At the DD-PBE0 on HSE06 geometries level, Ge on Si's site next to interstitial Si in diamond cubic Si (space group Fd-3m) (charge +1, spin 1/2, about Cs symmetry, nucleus: Si with 4 Si at 2.35 to 2.46 Å and 1 Ge at 2.43 Å, 2.42 Å from the atom with the most spin) (remark: this charge is never the stable one; the isotropic part lacks core polarization) shows an isotropic ²⁹Si hyperfine parameter A_iso of -39.8 MHz and a ²⁹Si anisotropic hyperfine parameter b (with A∥ = a + 2b) of -2.38 MHz.